At the HSE06-D3(BJ)//r2SCAN+rVV10 with a ωB97M-V cluster correction level, the etch step (*Si)2(*SiH)SiCl + H2O(g) → (*Si)2SiCl(OH) + *SiH2 (H2O breaking the Si-Si dimer bond) on Si(100)(2×1) with two H atoms per dimer (one on each Si) (1.18 nm² supercell) (remark: not checked against measurements) shows an E_ads of the reactant (negative if bound) of -0.22 eV and a product energy relative to the separated reactants of -0.98 eV. At the HSE06-D3(BJ)//r2SCAN+rVV10 level, the reaction Ge2H6(g) + H* → GeH3* + GeH4(g) (exchange with a surface group; the molecule's Ge atom gives one of its own H atoms to the leaving group, and takes the surface's) at a surface Si atom on H-covered Si0.5Ge0.5(001)-2×1, strained to the lattice of Si (−2.0%) (2.36 nm² cell) (remark: not checked against measurements; one random arrangement of the alloy) shows a reactant adsorption energy (negative if bound) of -0.56 eV, a net reaction energy including product desorption, from separated reactants to separated products of -0.28 eV, a ΔE_rxn from the separated reactants to the adsorbed products, prior to desorption of -0.51 eV and an E_des of the gaseous product of 0.23 eV. At the HSE06-D3(BJ)//r2SCAN+rVV10 level, the ligand transfer O* + Hacac → O-H* + acac*, which hands acac to a top Hf atom (originally bonded to 6 O) on pristine monoclinic HfO2(-111) (surface unit cell of 1.31 nm²) (remark: not checked against measurements) shows a reactant adsorption energy before reaction (negative means binding) of -1.73 eV, a reaction energy relative to the separated reactants of -2.63 eV and a reaction energy (from the separated reactants to the product, in the surface's lowest form found) of -2.82 eV. At the RPBE//r2SCAN+rVV10 level, the etch step (*O)2SiF2 + COF2(g) → (*O)SiF3 + *OCOF (COF2 breaking the Si-O back bond) on SiO2 (amorphous, F coverage 4.1 nm⁻²) (at the Si atom initially bonded to two F (1.56, 1.58 Å) and two O (1.60, 1.61 Å), 1.61 Å bond cleaved, 1.45 nm² surface cell) (remark: not checked against measurements; one patch of a glass that a learned potential made; one site of one small amorphous model; the surface is metastable, as it has a lower form) shows an E_ads of the reactant (negative if bound) of 0.29 eV, a product energy relative to the separated reactants of 0.55 eV and a reaction energy from separated reactants to product at the most favorable site found of 0.04 eV.